Calculated properties

| compound | space group | case | theory | remark | result |
|---|---|---|---|---|---|
| excess Y atom dissolved in methylated organosilicate (SiCOH), one –CH3 per Si | - | charge state 0, averaged over the lowest-energy site in each cell | DFT-r2SCAN | not checked against measurements; the glass is a bond-switching model | solution energy (against bulk Y) 0.90 eV; solution energy (against a free Y atom) -3.21 eV |
| W2N | I41/amd | Bi on N's site | optB86b-vdW on r²SCAN geometries | not checked against measurements; the host's order may not be its lowest | solution energy (against bulk Bi and N2) 11.88 eV |
| SiO2(101) (α-cristobalite, 4.9 single silanols/nm²) | - | band of the O-H stretch of hydrogen-bonded OH bonded to Si (the lower in wavenumber of 2 such; one mode per cell) at the reacting site after the step O-Ru(C5H5)(CO)2* + H2O → O-Ru(OH)(CO)2* + CpH (earlier: RuCpEt(CO)2 binds at O-H and loses Et as C2H6), 1.6 nm² per periodic cell | DFT-PBEsol | such values missed their lab check in r2SCAN+rVV10; the product may have lower forms | harmonic wavenumber 2526 cm-1 |
| an N vacancy with added H near the interface of Si3N4 on the polar faces of Al0.25Ga0.75N | - | 1.4 Å into the Al0.25Ga0.75N from interface 1, the metal face, (0001), of Al0.25Ga0.75N against Si3N4 | HISS | one site in one model; not checked against measurements | binding energy (positive if bound) relative to a free H atom (charge 0 before and after) 2.45 eV; binding energy (positive if bound) relative to a free H atom (charge -1 before and after) 1.76 eV; binding energy (positive if bound) relative to a free H atom (Fermi level at the CBM of Al0.25Ga0.75N) 1.87 eV |
| monoclinic HfO2(-111) hydroxylated to 2.3 bridged and 2.3 terminal OH groups/nm² | - | Si atom (bonded to O and 3 C) of intact adsorbed SiMe3(OH), adsorbate coverage of 0.76 per nm² | PBEsol ΔSCF on r²SCAN+rVV10 geometries | its lab check passed, but had no case like this | core-level Si 2p3/2 binding energy (from the vacuum level of the adsorbate-free surface, calibrated to one measured line) 106.13 eV |
| reaction Ru(dmpd)2* → Ru(dmpd)* + dmpd* on Ru(10-15) precovered with 1.2 dmpd per nm² | - | 1.69 nm² cell, dmpd: 2,4-dimethylpentadienyl | harmonic transition-state theory on r²SCAN+rVV10//rev-vdW-DF2 | the same calculation in rev-vdW-DF2 missed its lab check on clean surfaces' barriers; an adsorbed state may be short-lived; a lower path may have been missed; the saddle is mainly another motion than the bond's breaking; may be too fast, as any rise to the separated fragments isn't counted; DFT didn't follow the whole path | log10 of the forward rate constant in s⁻¹ (200 °C) 9.1; log10 of the forward rate constant in s⁻¹ (300 °C) 9.9; log10 of the forward rate constant in s⁻¹ (400 °C) 10.5 |
| alpha-Al2O3 | R-3c, No. 167 | Ca incorporated on the Al sublattice adjacent to C incorporated on the Al sublattice, charge +1, spin 1/2, about C1 symmetry, nucleus: C with 3 O at 1.28 to 1.30 Å, part of the defect, 2.71 Å from the atom with the most spin | DD-PBE0 on HSE06 geometries | a lower, rearranged state exists | isotropic ¹³C hyperfine coupling a 0.08 MHz; axial ¹³C hyperfine coupling b (A∥ = a + 2b) 0.78 MHz; net spin on the atom (in its Voronoi cell) -0.001 electrons |
| Si3N4 | - | Si primary knock-on atom (PKA), β-Si3N4, 4-coordinated (N), 182 atoms at 0 K, PKA along hexagonal [-0.54 0.06 0.49 -1], 34° from the nearest bonded-neighbour direction, 0.3 Å impact parameter on the Si atom 3.0 Å ahead | r²SCAN molecular dynamics | - | farthest excursion of the struck atom (after a recoil of 42.8 eV) 2.19 Å; farthest excursion of the struck atom (after a recoil of 51.4 eV) 2.74 Å; farthest excursion of the struck atom (after a recoil of 56.3 eV) 3.02 Å; farthest excursion of the struck atom (after a recoil of 61.6 eV) 3.28 Å; farthest excursion of the struck atom (after a recoil of 67.5 eV) 3.38 Å; farthest excursion of the struck atom (after a recoil of 74 eV) 3.43 Å |
| Sn at the coincidence interface of Mo(110) with two sheets of graphene | - | solute on the most open Mo site, 1.12 nm² per solute atom, 16:22 surface-cell match, 6.2° rotation, graphene strain -0.1% and -2.6% | r²SCAN+rVV10 | not checked against measurements; an idealized interface, with no sites tried inside the graphene | segregation energy from a substitutional site in bulk Mo (negative if bound) -1.61 eV |
| a-InGaO (In:Ga = 3:1) | - | O atom (bonded to 4 In; 2.79 Å from the defect) at an O vacancy with one H 2.3 Å away (charge -1; as H on metal; the missing O was bonded to 3 In; the metals nearest to the vacant site are In at 1.3 Å, In at 2.0 Å, In at 2.5 Å, In at 3.7 Å and In at 3.8 Å) | LAK on r²SCAN geometries | such values missed their lab check; a learned potential made the glass; the structure isn't a minimum in HSE06; it may ionize in a larger cell; metals trap two of the electrons, and in HSE06 such forms are almost never as stable as charge +1 | quadrupole coupling C_Q of ¹⁷O -3.17 MHz |
| a-GaZnO (Ga:Zn = 1:1) | - | O atom (bonded to 1 Ga and 2 Zn; 2.80 Å from the defect) at interstitial H (charge -1; as H on metal; nearest metals Ga at 1.6 Å, Zn at 2.2 Å, Ga at 2.5 Å, Zn at 2.9 Å and Zn at 3.0 Å) | DFT-r2SCAN | such values missed their lab check; a learned potential made the glass; usually not the lowest form at this charge | quadrupole coupling C_Q of ¹⁷O 5.23 MHz; field-gradient asymmetry η 0.82 |
| H_i in a-In-Sn-O (In:Sn = 9:1) | - | mean over 9 sites with 3 In around the hydroxyl's O | DFT-HSE06 | a learned potential made the glass; not checked against measurements | lowest single-hop barrier (charge +1, the proton moves to another O) 0.66 eV |
| O-site C with added H close to the a-Al2O3/a-InGaZn4O7 interface | - | a-InGaZn4O7 side of interface 1, d = 1.9 Å | TASK | one site in one model; the glass itself may hold the carrier; the passivant doesn't stay bonded at the defect; includes a wider rearrangement of the stack; an unsure charge correction; the same calculation in HSE06 missed its lab check | transition level above valence band of amorphous InGaZn4O7 (+7/0) 1.41 eV |
| monoclinic ZrO2 | P21/c | Cr on Zr's site, charge 0, spin 1, about C1 symmetry, nucleus: Zr with 7 O at 2.04 to 2.28 Å, 3.1 Å from the atom with the most spin | DFT-HSE06 | - | net spin on the atom (in its Voronoi cell) 0.004 electrons; net s spin on the atom (in its PAW sphere) 0.003 electrons; net p spin on the atom (in its PAW sphere) 0.001 electrons; net d spin on the atom (in its PAW sphere) 0.002 electrons |
| thermal ALD of RhAl on Al/Rh-terminated RhAl(110) from Rh(acac)3, then Al(C2H5)3 | - | doses: 10 Pa for 2 s then 100 Pa for 10 s, with 5 s purges, acac: acetylacetonate | a mean-field microkinetic model on rev-vdW-DF2 (worse than guessing on published processes) | this model missed its lab check; the model has no sink for the precursor's carbon, so any that stays limits growth; no growth of RhAl, with solid Al2O3 favoured; that may be false, as this functional puts deposition too far uphill | net Al growth per cycle (300 °C) 0.025 atoms/nm²; net Rh growth per cycle (300 °C) 0.00 atoms/nm² |
| Zn0.67Mg0.33O in the flat-layer P6_3/mmc-type hexagonal structure (planarity imposed), cation sites 8.33% occupied by In and 4.17% vacant for charge neutrality | - | stress-free, Zn26Mg16In4O48 SQS supercell, one configuration | r²SCAN+rVV10 | - | effective coordination number of O 4.5; mean bond length of O 2.039 Å |
| elementary step CHNH* → HCN* + H* at the Al/Ru-terminated (110) surface of RuAl | - | - | harmonic transition-state theory on RPBE//rev-vdW-DF2 | - | log10 of the forward rate constant in s⁻¹ (200 °C) 2.0; log10 of the forward rate constant in s⁻¹ (300 °C) 4.0; log10 of the forward rate constant in s⁻¹ (400 °C) 5.5; log10 of the backward rate constant in s⁻¹ (300 °C, per site at unit coverages) 0.5 |
| aqueous-phase Si–H bond breaking induced by F⁻ in the Si(SiH3)3–H cluster representing Si | - | plus 4 explicit H2O, etchant conc. 1 M, proceeding directly with no adduct on a path other than the lowest found | ωB97M-V/C-PCM//B3LYP-D4 | this method missed its lab check | Gibbs energy barrier at 25 °C (largest rise from the reactants or any minimum reached first) 139.9 kJ/mol |
| Se on Si's site near the interface of pseudomorphic Si0.75Ge0.25 on Si(001) | - | 2.0 Å into the Si from interface 1, at a site bonded to 4 Si, Fermi level at the VBM of Si0.75Ge0.25, against trigonal Se and Si | DFT-HSE06 | one site in one model; not checked against measurements | formation energy (charge +2) 0.76 eV; formation energy (charge +1) 1.04 eV; formation energy (charge 0) 1.68 eV |
| bare NiAl(110) | - | ordered monolayer of the thiol C2H6S (R-SH → RS* + ½ H2, R = ethyl), 3.46 molecules per nm², 2 per cell | r²SCAN+rVV10 on rev-vdW-DF2 geometries | this kind of calculation missed its lab check; such changes were mostly too negative | change in work function on coating -1.70 eV |
| cubic BP | - | As incorporated on the P sublattice, charge-neutral | PBEsol (partly with r²SCAN force constants) + T-matrix | not checked against measurements | lowest resonant phonon-scattering frequency (sharp or broad, from the scattering phase shifts) 5.9 THz |
| a-GaZnO (Ga:Zn = 5:1) | - | Ga atom (bonded to 4 O; 2.50 Å from the defect) at an O vacancy (charge +2; the missing O was bonded to 2 Ga and 1 Zn; nearest metals Ga at 1.8 Å, Zn at 2.4 Å, Ga at 2.5 Å, Ga at 3.2 Å and Ga at 3.5 Å) | LAK on r²SCAN geometries | such values missed their lab check; a learned potential made the glass | quadrupole coupling C_Q of ⁷¹Ga -22.1 MHz |
| amorphous In-Ga oxide (In:Ga = 1:5) | - | O atom (bonded to 3 Ga at 1.87 to 1.99 Å), defect-free, quenched sample 5 | DFT-r2SCAN | such values missed their lab check; a learned potential made the glass | quadrupole coupling C_Q of ¹⁷O 4.97 MHz; field-gradient asymmetry η 0.62 |
| gaseous Co(O)H | - | name: hydridooxocobalt | G0W0@ωB97X-D3(BJ)//ωB97X-D3(BJ) | not checked against measurements | binding energy of occupied level 7 (counted from the highest, with levels of like energy grouped) 14.1 eV; binding energy of occupied level 8 (counted from the highest, with levels of like energy grouped) 15.1 eV; binding energy of occupied level 9 (counted from the highest, with levels of like energy grouped) 15.5 eV; binding energy of occupied level 10 (counted from the highest, with levels of like energy grouped) 16.1 eV; binding energy of occupied level 11 (counted from the highest, with levels of like energy grouped) 27.7 eV; binding energy of occupied level 12 (counted from the highest, with levels of like energy grouped) 30.0 eV |